Computed values

| Compound | System | Theory | Remark | Detachment energy of nitrogen as a free atom when the Fermi level lies at the valence band edge of amorphous InGaZnO$_4$ [eV] |
|---|---|---|---|---|
| an O vacancy with added N near the interface of amorphous SiO2 on amorphous InGaZnO4 (model 2) | 1.2 Å into the amorphous InGaZnO4 from interface 1 | DFT-r2SCAN | one site in one model; the defect moves or rebonds away from this site; a nearby site is lower; a lower structure may be missing; an unsure charge correction; not checked against measurements | 2.62 |